First-principles data

amorphous ternary oxide containing gallium and zinc in a mole ratio of 1 to 5, H atom (of a hydroxyl; nearest O at 0.971 and 1.92 Å; its O has Zn at 1.97 Å (which has 4 O), Zn at 1.98 Å (4 O), Zn at 2.46 Å (5 O)) at interstitial H (charge +1; as a hydroxyl; nearest metals Zn at 2.3 Å, Zn at 2.3 Å, Zn at 2.5 Å, Zn at 2.6 Å and Zn at 2.6 Å)
functional: r²SCAN
remark: such values missed their lab check, which had only other elements; a learned potential made the glass
nuclear quadrupole coupling constant C_Q of ²H: 0.275 MHz
η<sub>Q</sub>: 0.06

amorphous In-Zn oxide (In:Zn = 1:2), H atom (neighbours Zn at 1.60 Å (which has 3 O), Zn at 1.73 Å (3 O), Zn at 2.19 Å (3 O); nearest O at 2.42 and 2.63 Å) at an O vacancy holding one H (charge -1; as H on metal; the missing O was bonded to 4 Zn; nearest metals Zn at 1.7 Å, Zn at 1.7 Å, Zn at 1.9 Å, Zn at 2.3 Å and Zn at 3.2 Å)
functional: LAK on r²SCAN geometries
remark: such values missed their lab check, which had only other elements; a learned potential made the glass; it may ionize in a larger cell; metals trap two of the electrons, and in HSE06 such forms are almost never as stable as charge +1
nuclear quadrupole coupling constant C_Q of ²H: 0.058 MHz
η<sub>Q</sub>: 0.76

amorphous indium gallium zinc oxide with an atomic ratio of In:Ga:Zn = 2:3:1, H atom (of a hydroxyl; nearest O at 0.978 and 2.08 Å; its O has Ga at 1.88 Å (which has 4 O), In at 2.22 Å (5 O)) at interstitial H (charge +1; as a hydroxyl; nearest metals Ga at 2.3 Å, Zn at 2.5 Å, In at 2.6 Å, Ga at 3.0 Å and In at 3.2 Å)
functional: LAK on r²SCAN geometries
remark: such values missed their lab check, which had only other elements; a learned potential made the glass
nuclear quadrupole coupling constant C_Q of ²H: 0.259 MHz
η<sub>Q</sub>: 0.11

amorphous ternary oxide containing gallium and zinc in a mole ratio of 1 to 1, H atom (neighbours Zn at 1.64 Å (which has 3 O), Zn at 1.64 Å (3 O); nearest O at 2.59 and 2.67 Å) at interstitial H (charge -1; as H on metal; nearest metals Zn at 1.6 Å, Zn at 1.6 Å, Ga at 2.7 Å, Ga at 3.0 Å and Ga at 3.4 Å)
functional: HSE06 on r²SCAN geometries
remark: such values missed their lab check, which had only other elements; a learned potential made the glass; usually not the lowest form at this charge; includes a lasting rearrangement of the glass
nuclear quadrupole coupling constant C_Q of ²H: 0.094 MHz
η<sub>Q</sub>: 0.18

amorphous In-Ga-Zn oxide (In:Ga:Zn = 10:1:1), H atom (of a hydroxyl; nearest O at 0.977 and 1.91 Å; its O has In at 2.23 Å (which has 6 O), In at 2.26 Å (6 O), In at 2.48 Å (6 O)) at interstitial H (charge -1; as a hydroxyl; nearest metals In at 2.4 Å, In at 2.7 Å, In at 2.8 Å, Ga at 2.9 Å and In at 3.4 Å)
functional: HSE06 on r²SCAN geometries
remark: such values missed their lab check, which had only other elements; a learned potential made the glass; the structure isn't a minimum in HSE06; it may ionize in a larger cell; metals trap two of the electrons, and in HSE06 such forms are almost never as stable as charge +1; includes a lasting rearrangement of the glass
nuclear quadrupole coupling constant C_Q of ²H: 0.263 MHz
η<sub>Q</sub>: 0.03

amorphous indium gallium zinc oxide with an atomic ratio of In:Ga:Zn = 2:1:3, H atom (neighbours Zn at 1.55 Å (which has 3 O), Zn at 1.75 Å (4 O), Zn at 1.92 Å (4 O); nearest O at 2.13 and 2.72 Å) at interstitial H (charge -1; as H on metal; nearest metals Zn at 1.5 Å, Zn at 1.8 Å, Zn at 1.9 Å, Zn at 2.9 Å and Zn at 3.4 Å)
functional: HSE06 on r²SCAN geometries
remark: such values missed their lab check, which had only other elements; a learned potential made the glass; usually not the lowest form at this charge; includes a lasting rearrangement of the glass
nuclear quadrupole coupling constant C_Q of ²H: 0.088 MHz
η<sub>Q</sub>: 0.36

amorphous indium gallium zinc oxide with an atomic ratio of In:Ga:Zn = 1:3:2, H atom (neighbours Ga at 1.69 Å (which has 4 O), Zn at 1.85 Å (4 O), Zn at 1.87 Å (5 O); nearest O at 2.23 and 2.33 Å) at an O vacancy with one H 3.9 Å away (charge -1; as H on metal; the missing O was bonded to 1 Ga and 3 Zn; the metals nearest to the vacant site are Ga at 1.6 Å, Zn at 1.6 Å, Ga at 2.0 Å, Ga at 3.2 Å and Ga at 3.3 Å)
functional: HSE06 on r²SCAN geometries
remark: such values missed their lab check, which had only other elements; a learned potential made the glass; it may ionize in a larger cell; metals trap two of the electrons, and in HSE06 such forms are almost never as stable as charge +1
nuclear quadrupole coupling constant C_Q of ²H: -0.041 MHz
η<sub>Q</sub>: 0.52

amorphous indium gallium zinc oxide with an atomic ratio of In:Ga:Zn = 5:1:3, H atom (of a hydroxyl; nearest O at 0.987 and 1.89 Å; its O has Zn at 2.06 Å (which has 4 O), Zn at 2.09 Å (4 O), In at 2.27 Å (4 O)) at an O vacancy holding two H (charge +2; as one H on metal and a hydroxyl; the missing O was bonded to 2 In, 1 Ga and 1 Zn; nearest metals In at 2.2 Å, Zn at 2.2 Å, In at 2.3 Å, Ga at 2.3 Å and In at 3.4 Å)
functional: HSE06 on r²SCAN geometries
remark: such values missed their lab check, which had only other elements; a learned potential made the glass
nuclear quadrupole coupling constant C_Q of ²H: 0.235 MHz
η<sub>Q</sub>: 0.02

amorphous ternary oxide containing gallium and zinc in a mole ratio of 1 to 2, H atom (neighbours Zn at 1.67 Å (which has 3 O), Zn at 1.76 Å (3 O); nearest O at 2.72 and 2.75 Å) at interstitial H (charge -1; as H on metal; nearest metals Zn at 1.7 Å, Zn at 1.8 Å, Zn at 2.7 Å, Zn at 3.0 Å and Zn at 3.3 Å)
functional: LAK on r²SCAN geometries
remark: such values missed their lab check, which had only other elements; a learned potential made the glass; usually not the lowest form at this charge; includes a lasting rearrangement of the glass
nuclear quadrupole coupling constant C_Q of ²H: 0.073 MHz
η<sub>Q</sub>: 0.10

amorphous In-Ga-Zn oxide (In:Ga:Zn = 2:1:2), H atom (neighbours In at 1.83 Å (which has 5 O), In at 2.22 Å (5 O); nearest O at 2.49 and 2.52 Å) at interstitial H (charge -1; as H on metal; nearest metals In at 1.8 Å, In at 2.2 Å, Ga at 2.7 Å, Zn at 2.8 Å and Ga at 2.9 Å)
functional: r²SCAN
remark: such values missed their lab check, which had only other elements; a learned potential made the glass; usually not the lowest form at this charge
nuclear quadrupole coupling constant C_Q of ²H: 0.042 MHz
η<sub>Q</sub>: 0.29

amorphous ternary oxide containing indium and gallium in a mole ratio of 1 to 2, H atom (of a hydroxyl; nearest O at 0.994 and 1.68 Å; its O has Ga at 1.86 Å (which has 4 O), Ga at 1.88 Å (5 O)) at interstitial H (charge +1; as a hydroxyl; nearest metals Ga at 2.5 Å, Ga at 2.6 Å, Ga at 2.8 Å, Ga at 2.9 Å and In at 3.1 Å)
functional: LAK on r²SCAN geometries
remark: such values missed their lab check, which had only other elements; a learned potential made the glass; includes a lasting rearrangement of the glass
nuclear quadrupole coupling constant C_Q of ²H: 0.203 MHz
η<sub>Q</sub>: 0.08

amorphous indium gallium zinc oxide with an atomic ratio of In:Ga:Zn = 5:1:6, H atom (neighbours In at 1.73 Å (which has 3 O), In at 2.20 Å (4 O); nearest O at 2.39 and 2.71 Å) at an O vacancy holding one H (charge +1; as H on metal; the missing O was bonded to 2 In and 2 Zn; nearest metals Zn at 2.0 Å, In at 2.1 Å, In at 2.1 Å, Ga at 3.7 Å and Ga at 3.7 Å)
functional: HSE06 on r²SCAN geometries
remark: such values missed their lab check, which had only other elements; a learned potential made the glass; includes a lasting rearrangement of the glass
nuclear quadrupole coupling constant C_Q of ²H: 0.067 MHz
η<sub>Q</sub>: 0.32

amorphous ternary oxide containing gallium and zinc in a mole ratio of 5 to 1, H atom (neighbours Ga at 1.53 Å (which has 3 O); nearest O at 2.49 and 2.75 Å) at an O vacancy holding one H (charge +1; as H on metal; the missing O was bonded to 3 Ga; nearest metals Ga at 1.7 Å, Ga at 2.7 Å, Ga at 2.8 Å, Ga at 3.1 Å and Ga at 3.4 Å)
functional: r²SCAN
remark: such values missed their lab check, which had only other elements; a learned potential made the glass
nuclear quadrupole coupling constant C_Q of ²H: 0.084 MHz
η<sub>Q</sub>: 0.08

amorphous ternary oxide containing indium and zinc in a mole ratio of 5 to 1, H atom (neighbours In at 1.80 Å (which has 4 O); nearest O at 2.40 and 2.69 Å; H at 1.46 Å) at two interstitial H from a split H2 (charge 0; as one H on metal and a hydroxyl; the metals nearest to either H are In at 1.8 Å, Zn at 2.3 Å, In at 2.6 Å, In at 2.8 Å and In at 3.2 Å)
functional: HSE06 on r²SCAN geometries
remark: such values missed their lab check, which had only other elements; a learned potential made the glass
nuclear quadrupole coupling constant C_Q of ²H: 0.043 MHz
η<sub>Q</sub>: 0.44

amorphous In-Zn oxide (In:Zn = 1:5), H atom (of a hydroxyl; nearest O at 0.974 and 2.19 Å; its O has Zn at 2.01 Å (which has 4 O), Zn at 2.10 Å (5 O), Zn at 2.11 Å (4 O)) at interstitial H (charge -1; as a hydroxyl; nearest metals Zn at 2.4 Å, Zn at 2.4 Å, Zn at 2.6 Å, Zn at 2.8 Å and In at 2.9 Å)
functional: r²SCAN
remark: such values missed their lab check, which had only other elements; a learned potential made the glass; it may ionize in a larger cell; metals trap two of the electrons, and in HSE06 such forms are almost never as stable as charge +1
nuclear quadrupole coupling constant C_Q of ²H: 0.274 MHz
η<sub>Q</sub>: 0.03

amorphous indium gallium zinc oxide with an atomic ratio of In:Ga:Zn = 1:4:1, H atom (of a hydroxyl; nearest O at 1.002 and 1.67 Å; its O has Ga at 1.89 Å (which has 5 O), Ga at 1.90 Å (4 O)) at interstitial H (charge -1; as a hydroxyl; nearest metals Ga at 2.3 Å, Ga at 2.4 Å, Ga at 2.6 Å, Ga at 2.7 Å and Ga at 2.8 Å)
functional: HSE06 on r²SCAN geometries
remark: such values missed their lab check, which had only other elements; a learned potential made the glass; metals trap two of the electrons, and in HSE06 such forms are almost never as stable as charge +1; includes a lasting rearrangement of the glass
nuclear quadrupole coupling constant C_Q of ²H: 0.187 MHz
η<sub>Q</sub>: 0.12

amorphous ternary oxide containing indium and gallium in a mole ratio of 1 to 5, H atom (neighbours Ga at 1.58 Å (which has 3 O), Ga at 1.75 Å (3 O); nearest O at 2.37 and 2.58 Å) at an O vacancy holding one H (charge +1; as H on metal; the missing O was bonded to 3 Ga; nearest metals Ga at 1.5 Å, Ga at 1.9 Å, Ga at 3.4 Å, Ga at 3.6 Å and Ga at 3.6 Å)
functional: r²SCAN
remark: such values missed their lab check, which had only other elements; a learned potential made the glass; includes a lasting rearrangement of the glass
nuclear quadrupole coupling constant C_Q of ²H: 0.097 MHz
η<sub>Q</sub>: 0.20

amorphous ternary oxide containing indium and zinc in a mole ratio of 2 to 1, H atom (of a hydroxyl; nearest O at 0.973 and 2.04 Å; its O has Zn at 1.96 Å (which has 4 O), Zn at 1.97 Å (4 O), In at 2.46 Å (5 O)) at interstitial H (charge -1; as a hydroxyl; nearest metals Zn at 2.3 Å, Zn at 2.4 Å, Zn at 2.7 Å, In at 2.7 Å and In at 3.0 Å)
functional: r²SCAN
remark: such values missed their lab check, which had only other elements; a learned potential made the glass; it may ionize in a larger cell; metals trap two of the electrons, and in HSE06 such forms are almost never as stable as charge +1
nuclear quadrupole coupling constant C_Q of ²H: 0.268 MHz
η<sub>Q</sub>: 0.06

amorphous indium gallium zinc oxide with an atomic ratio of In:Ga:Zn = 1:3:6, H atom (neighbours Ga at 1.57 Å (which has 3 O), Zn at 1.75 Å (4 O); nearest O at 2.31 and 2.47 Å) at an O vacancy with one H 4.2 Å away (charge -1; as H on metal; the missing O was bonded to 1 Ga and 3 Zn; the metals nearest to the vacant site are Zn at 1.4 Å, Zn at 1.4 Å, Zn at 1.6 Å, Zn at 3.4 Å and Zn at 3.4 Å)
functional: LAK on r²SCAN geometries
remark: such values missed their lab check, which had only other elements; a learned potential made the glass; metals trap two of the electrons, and in HSE06 such forms are almost never as stable as charge +1
nuclear quadrupole coupling constant C_Q of ²H: 0.099 MHz
η<sub>Q</sub>: 0.15

InGaZnO<sub>4</sub> in the amorphous state, H atom (neighbours Ga at 1.62 Å (which has 2 O), Zn at 1.75 Å (4 O); nearest O at 2.21 and 2.47 Å) at an O vacancy with one H 2.6 Å away (charge -1; as H on metal; the missing O was bonded to 1 In, 1 Ga and 1 Zn; the metals nearest to the vacant site are In at 1.5 Å, Ga at 1.6 Å, Ga at 2.6 Å, Ga at 3.5 Å and Ga at 3.6 Å)
functional: r²SCAN
remark: such values missed their lab check, which had only other elements; a learned potential made the glass; the structure isn't a minimum in HSE06; metals trap two of the electrons, and in HSE06 such forms are almost never as stable as charge +1
nuclear quadrupole coupling constant C_Q of ²H: 0.077 MHz
η<sub>Q</sub>: 0.33

amorphous indium gallium zinc oxide with an atomic ratio of In:Ga:Zn = 4:1:1, H atom (neighbours Zn at 1.64 Å (which has 3 O), In at 1.95 Å (5 O); nearest O at 2.35 and 2.77 Å) at an O vacancy with one H 2.6 Å away (charge -1; as H on metal; the missing O was bonded to 3 In and 1 Zn; the metals nearest to the vacant site are Ga at 1.7 Å, In at 1.7 Å, In at 2.5 Å, In at 2.9 Å and Zn at 3.2 Å)
functional: r²SCAN
remark: such values missed their lab check, which had only other elements; a learned potential made the glass; metals trap two of the electrons, and in HSE06 such forms are almost never as stable as charge +1
nuclear quadrupole coupling constant C_Q of ²H: 0.068 MHz
η<sub>Q</sub>: 0.18

amorphous indium gallium zinc oxide with an atomic ratio of In:Ga:Zn = 3:2:1, H atom (neighbours Ga at 1.58 Å (which has 3 O), Ga at 1.79 Å (3 O); nearest O at 2.39 and 2.62 Å; H at 2.17 Å) at an O vacancy holding two H (charge 0; as two H on metals; the missing O was bonded to 2 In and 2 Ga; nearest metals Ga at 1.6 Å, Ga at 1.9 Å, In at 2.9 Å, In at 3.4 Å and In at 3.5 Å)
functional: LAK on r²SCAN geometries
remark: such values missed their lab check, which had only other elements; a learned potential made the glass; includes a lasting rearrangement of the glass
nuclear quadrupole coupling constant C_Q of ²H: 0.111 MHz
η<sub>Q</sub>: 0.11

amorphous indium gallium zinc oxide with an atomic ratio of In:Ga:Zn = 3:1:2, H atom (neighbours Zn at 1.62 Å (which has 3 O), In at 2.07 Å (6 O); nearest O at 2.42 and 2.54 Å) at an O vacancy holding two H (charge 0; as two H on metals; the missing O was bonded to 1 In and 2 Zn; nearest metals Zn at 2.0 Å, In at 2.0 Å, Zn at 2.3 Å, In at 3.2 Å and Ga at 3.5 Å)
functional: HSE06 on r²SCAN geometries
remark: such values missed their lab check, which had only other elements; a learned potential made the glass
nuclear quadrupole coupling constant C_Q of ²H: 0.055 MHz
η<sub>Q</sub>: 0.46

amorphous ternary oxide containing indium and gallium in a mole ratio of 1 to 1, H atom (of a hydroxyl; nearest O at 0.978 and 1.93 Å; its O has Ga at 2.12 Å (which has 4 O), In at 2.15 Å (6 O), In at 2.24 Å (6 O)) at an O vacancy holding two H (charge +2; as one H on metal and a hydroxyl; the missing O was bonded to 2 In and 2 Ga; nearest metals Ga at 2.0 Å, In at 2.3 Å, Ga at 2.3 Å, In at 3.0 Å and In at 3.3 Å)
functional: LAK on r²SCAN geometries
remark: such values missed their lab check, which had only other elements; a learned potential made the glass
nuclear quadrupole coupling constant C_Q of ²H: 0.253 MHz
η<sub>Q</sub>: 0.01

amorphous ternary oxide containing indium and gallium in a mole ratio of 2 to 1, H atom (neighbours Ga at 1.93 Å (which has 4 O), In at 2.00 Å (5 O), In at 2.23 Å (3 O); nearest O at 2.45 and 2.52 Å) at an O vacancy with one H 2.6 Å away (charge -1; as H on metal; the missing O was bonded to 3 In and 1 Ga; the metals nearest to the vacant site are In at 1.7 Å, Ga at 2.2 Å, In at 2.2 Å, Ga at 2.5 Å and Ga at 3.5 Å)
functional: r²SCAN
remark: such values missed their lab check, which had only other elements; a learned potential made the glass; metals trap two of the electrons, and in HSE06 such forms are almost never as stable as charge +1
nuclear quadrupole coupling constant C_Q of ²H: 0.031 MHz
η<sub>Q</sub>: 0.79

Ga<sub>2</sub>O<sub>3</sub> in the amorphous state, H atom (neighbours Ga at 1.59 Å (which has 3 O), Ga at 2.15 Å (4 O); nearest O at 2.50 and 2.64 Å) at an O vacancy holding one H (charge +1; as H on metal; the missing O was bonded to 3 Ga; nearest metals Ga at 2.0 Å, Ga at 2.0 Å, Ga at 2.2 Å, Ga at 3.1 Å and Ga at 3.3 Å)
functional: HSE06 on r²SCAN geometries
remark: such values missed their lab check, which had only other elements; a learned potential made the glass
nuclear quadrupole coupling constant C_Q of ²H: 0.070 MHz
η<sub>Q</sub>: 0.20

amorphous ternary oxide containing indium and gallium in a mole ratio of 3 to 1, H atom (neighbours Ga at 1.65 Å (which has 3 O), In at 1.93 Å (4 O); nearest O at 2.46 and 2.48 Å) at an O vacancy with one H 3.7 Å away (charge -1; as H on metal; the missing O was bonded to 2 In and 1 Ga; the metals nearest to the vacant site are In at 2.0 Å, In at 2.0 Å, In at 3.4 Å, In at 3.4 Å and In at 3.5 Å)
functional: r²SCAN
remark: such values missed their lab check, which had only other elements; a learned potential made the glass; metals trap two of the electrons, and in HSE06 such forms are almost never as stable as charge +1
nuclear quadrupole coupling constant C_Q of ²H: 0.080 MHz
η<sub>Q</sub>: 0.13

amorphous In-Zn oxide (In:Zn = 1:1), H atom (of a hydroxyl; nearest O at 1.004 and 1.69 Å; its O has Zn at 1.98 Å (which has 4 O), In at 2.15 Å (5 O), Zn at 2.20 Å (4 O)) at interstitial H (charge +1; as a hydroxyl; nearest metals Zn at 2.5 Å, Zn at 2.5 Å, In at 2.6 Å, Zn at 2.9 Å and Zn at 2.9 Å)
functional: r²SCAN
remark: such values missed their lab check, which had only other elements; a learned potential made the glass
nuclear quadrupole coupling constant C_Q of ²H: 0.186 MHz
η<sub>Q</sub>: 0.01

amorphous In-Ga-Zn oxide (In:Ga:Zn = 2:1:1), H atom (neighbours Ga at 1.64 Å (which has 4 O), In at 2.34 Å (2 O); nearest O at 2.60 and 2.64 Å) at an O vacancy with one H 3.7 Å away (charge -1; as H on metal; the missing O was bonded to 1 In, 1 Ga and 1 Zn; the metals nearest to the vacant site are In at 2.2 Å, In at 2.6 Å, Ga at 3.3 Å, Zn at 3.6 Å and Ga at 3.8 Å)
functional: HSE06 on r²SCAN geometries
remark: such values missed their lab check, which had only other elements; a learned potential made the glass; it may ionize in a larger cell; metals trap two of the electrons, and in HSE06 such forms are almost never as stable as charge +1; includes a lasting rearrangement of the glass
nuclear quadrupole coupling constant C_Q of ²H: 0.061 MHz
η<sub>Q</sub>: 0.13

amorphous ternary oxide containing gallium and zinc in a mole ratio of 2 to 1, H atom (of a hydroxyl; nearest O at 0.975 and 2.20 Å; its O has Ga at 2.03 Å (which has 5 O), Ga at 2.04 Å (5 O), Zn at 2.11 Å (4 O)) at an O vacancy holding two H (charge +2; as one H on metal and a hydroxyl; the missing O was bonded to 2 Ga and 1 Zn; nearest metals Zn at 1.7 Å, Ga at 1.8 Å, Ga at 3.1 Å, Ga at 3.3 Å and Ga at 3.3 Å)
functional: HSE06 on r²SCAN geometries
remark: such values missed their lab check, which had only other elements; a learned potential made the glass; includes a lasting rearrangement of the glass
nuclear quadrupole coupling constant C_Q of ²H: 0.270 MHz
η<sub>Q</sub>: 0.03

amorphous indium gallium zinc oxide with an atomic ratio of In:Ga:Zn = 1:2:1, H atom (neighbours Ga at 1.62 Å (which has 3 O), Zn at 1.90 Å (4 O); nearest O at 2.62 and 2.65 Å) at an O vacancy holding two H (charge +2; as one H on metal and a hydroxyl; the missing O was bonded to 2 Ga and 1 Zn; nearest metals Ga at 1.7 Å, Zn at 2.1 Å, Ga at 2.9 Å, Ga at 3.1 Å and Zn at 3.3 Å)
functional: LAK on r²SCAN geometries
remark: such values missed their lab check, which had only other elements; a learned potential made the glass; includes a lasting rearrangement of the glass
nuclear quadrupole coupling constant C_Q of ²H: 0.079 MHz
η<sub>Q</sub>: 0.11

amorphous In-Ga-Zn oxide (In:Ga:Zn = 3:1:1), H atom (neighbours Zn at 1.76 Å (which has 3 O), In at 1.91 Å (5 O), In at 2.01 Å (5 O); nearest O at 2.49 and 2.57 Å) at an O vacancy with one H 3.6 Å away (charge -1; as H on metal; the missing O was bonded to 2 In and 1 Zn; the metals nearest to the vacant site are In at 1.6 Å, In at 2.1 Å, In at 2.2 Å, Zn at 2.6 Å and Zn at 3.1 Å)
functional: r²SCAN
remark: such values missed their lab check, which had only other elements; a learned potential made the glass; it may ionize in a larger cell; metals trap two of the electrons, and in HSE06 such forms are almost never as stable as charge +1
nuclear quadrupole coupling constant C_Q of ²H: -0.047 MHz
η<sub>Q</sub>: 0.12